Calculations on cleavage on the (100) plane of AuAl₂ (purple plague) (Fm3̄m, cubic) (C1 fluorite lattice, split at a 1.50 Å interlayer gap into aluminum-terminated and gold-terminated halves) with r²SCAN yield a density of broken bonds of 33.3 per nm² and a longitudinal elastic stiffness along the plane's normal of 156 GPa.
Calculations on cleavage on the (01-12) plane of Al₂O₃ (alumina) (R3̄c, rhombohedral) (corundum structure, cleaved between layers 1.35 Å apart, both surfaces O-terminated) with r²SCAN yield a density of broken bonds of 16.4 per nm² and a longitudinal elastic stiffness along the plane's normal of 447 GPa.
With r²SCAN, we obtain for cleavage on the (111) plane of NiSi₂ (nickel disilicide) (Fm3̄m, cubic) (C1 (fluorite) structure, split across an interplanar gap of 1.55 Å, exposing silicon on each side) a density of broken bonds of 39.8 per nm² and a longitudinal elastic stiffness along the plane's normal of 299 GPa.
With r²SCAN, we obtain for cleavage on the (001) plane of MoSi₂ (molybdenum disilicide) (I4/mmm, tetragonal) (C11b-type structure, split across a 1.33 Å interlayer gap, exposing silicon on each face) a density of broken bonds of 58.5 per nm² and a longitudinal elastic stiffness along the plane's normal of 539 GPa.